DFT results

| formula | symmetry | method | cell volume per atom [Å³/atom] |
|---|---|---|---|
| In5GaP4Sb2 | No. 8 | GGA-PBEsol | 27.2 |
| ordered InP0.875Sb0.125 | No. 115 | PET-OMAD-S (machine-learned potential) | 26.4 |